Computed values

R3m RbIO3(11-20) on Fd-3m Ge(110)
functional: r²SCAN+rVV10
work of separation: 0.611 J/m²
shortest distance across: 1.93 Å
interface dipole: -1.43 eV

LaCuO2(01-12)/GeSe(100)
functional: r²SCAN+rVV10 with HSE06 band edges
valence offset (film less substrate): -1.32 eV
conduction offset (film less substrate): 1.17 eV

P-4m2 AlInAs2(100) [zincblende (110)] on R-3m RbDyS2(10-14)
functional: r²SCAN+rVV10
work of separation: 0.647 J/m²
shortest distance across: 2.31 Å
interface dipole: 1.61 eV

a-HfO2 with a TiV metal gate
functional: r2SCAN
remark: a learned potential made the glass; this method failed a lab check: effective work function on HfO₂
effective work function: 3.70 eV

R-3c Ti2O3(0001) on F-43m CdSe(111)A
functional: r²SCAN+rVV10
remark: this method failed a lab check: work of separation
work of separation: 1.19 J/m²

Te(10-10)/InP(100)
functional: r²SCAN+rVV10 with HSE06 band edges
valence offset (film less substrate): 1.29 eV
conduction offset (film less substrate): 0.318 eV

Pt(111)/trigonal SiO2(01-11) junction
functional: r²SCAN+rVV10
shortest distance across: 2.16 Å
interface dipole: 0.105 eV

Si0.59375Ge0.40625/Si on Si0.59375Ge0.40625(001)
functional: HSE06 with spin–orbit coupling
electron barrier from the first layer into the second: -0.346 eV
hole barrier from the first layer into the second: 0.221 eV
calculated first layer's gap: 0.978 eV
calculated second layer's gap: 0.854 eV

RuAs2(010)/CuGaS2(101)
functional: r²SCAN+rVV10 with HSE06 band edges
valence offset (film less substrate): 0.0193 eV
conduction offset (film less substrate): -1.17 eV

tetragonal YSi2(001)/Li2S(110) junction, lattice match 2
functional: r²SCAN+rVV10
remark: this method failed a lab check: work of separation
work of separation: 0.734 J/m²

film of Ni(111) on YVO4(110)
functional: r²SCAN+rVV10
spacing: 1.49 Å

interface of ZnCdTe (81.25% Zn) with CdS0.625Se0.125Te0.25, pseudomorphic on ZnTe(110)
functional: HSE06 with spin–orbit coupling
electron barrier from the first layer into the second: -1.13 eV
hole barrier from the first layer into the second: 0.681 eV
calculated first layer's gap: 1.80 eV
calculated second layer's gap: 1.36 eV

Ni(100)/Cu2ZnGeS4(001) junction
functional: r²SCAN+rVV10
remark: this method failed a lab check: work of separation
work of separation: 2.22 J/m²

Pt(111)/Zr5Al3C(0001) junction
functional: r²SCAN+rVV10
shortest distance across: 1.98 Å

film of Ga(010) on anatase-structured TiO2(101)
functional: r²SCAN+rVV10
remark: this method failed a lab check: a work of adhesion's change between two substrates
work of separation: 0.690 J/m²
work of adhesion (at most twice the metal's surface energy): 0.686 J/m²
contact angle: 119 degrees

β-Ga2O3/β-Al1.25In0.25Ga0.5O3 on β-Ga2O3(010)
functional: a dielectric-dependent hybrid with spin–orbit coupling
remark: this method failed a lab check: barrier for holes
hole barrier from the first layer into the second: 0.127 eV